{"compound": "Ga₆Zn₅O₁₄", "space_group": "P-1", "method": "r²SCAN", "bulk modulus [GPa]": 185}
{"compound": "In₂ON", "space_group": "P4/mmm", "method": "r²SCAN", "bulk modulus [GPa]": 146}
{"compound": "WCu₃O₆", "space_group": "Pa-3", "method": "r²SCAN+U", "bulk modulus [GPa]": 134}
{"compound": "Sr7Ga4Al6Ge36", "space_group": "P23", "method": "r²SCAN", "bulk modulus [GPa]": 62}
{"compound": "Dy2CuAg", "space_group": "Fm-3m", "method": "GGA-PBEsol", "bulk modulus [GPa]": 79}
{"compound": "AlMoSi", "space_group": "P3₂12", "method": "r²SCAN", "bulk modulus [GPa]": 190}
{"compound": "Pt₃NdB", "space_group": "P4mm", "method": "r²SCAN", "bulk modulus [GPa]": 186}
{"compound": "ScGa3H", "space_group": "Pm-3m", "method": "r²SCAN", "bulk modulus [GPa]": 79}